Simulation summary

At the DFT (r2SCAN) level, a zinc dopant on a magnesium site (Zn$_{Mg}$) (14-fold site) in Ca$_2$Mg$_3$Y in P4/mmm, tetragonal (1 in every 12 substituted) shows a DOS near E$_F$ (about ±0.4 eV) of 0.830 states/eV per atom. At the r2SCAN+SOC level, a neutral missing aluminum atom (v$_{Al}$) (site 2 of 5) in Pt$_3$NiCuAl$_7$ in Amm2, orthorhombic (supercell size: 24 atoms) shows a DOS near E$_F$ (about ±0.4 eV) of 0.416 states/eV per atom. According to r2SCAN+rVV10, a copper dopant on a platinum site (Cu$_{Pt}$) (site 1 of 4) in La$_3$YPt$_8$ in Cm, monoclinic (1 in every 24 substituted) has a DOS near E$_F$ (about ±0.4 eV) of 0.465 states/eV per atom. At the rVV10 level, a niobium dopant on a tantalum site (Nb$_{Ta}$) (next to 6 Se) in Ta$_2$W$_2$Se$_7$Te in Pm, monoclinic (doped with 25% niobium) shows a DOS near E$_F$ (about ±0.4 eV) of 0.515 states/eV per atom. At the SOGGA11 level, a nickel dopant on a cobalt site (Ni$_{Co}$) in TaCo$_3$ in P6$_3$/mmc, hexagonal (1 in every 18 substituted) (remark: doubtful: the average over energy may be far from the value at the Fermi level itself, and can even change the other way) shows a DOS near E$_F$ (about ±0.4 eV) of 1.075 states/eV per atom. According to r2SCAN+rVV10, an antimony dopant on a selenium site (Sb$_{Se}$) (site 3 of 4) in HfZr$_2$TaSe$_8$ in P2/m, monoclinic (1 in every 16 substituted) has a DOS near E$_F$ (about ±0.4 eV) of 0.257 states/eV per atom. According to DFT-PBEsol, an indium dopant on a manganese site (In$_{Mn}$) (next to 4 Co and 4 Mn) in inverse Heusler Mn$_2$CoGa (1 in every 16 substituted) (remark: doubtful) has a DOS near E$_F$ (about ±0.4 eV) of 0.639 states/eV per atom, a degree of spin polarisation around E$_F$ of 49.43 %, a total spin moment per cell of 12.1 Bohr magnetons and a largest local magnetic moment (spin contribution) of 2.646 Bohr magnetons. At the TPSS level, Ru$_9$Ir$_7$ in P3m1, trigonal shows a DOS near E$_F$ (about ±0.4 eV) of 0.928 states/eV per atom.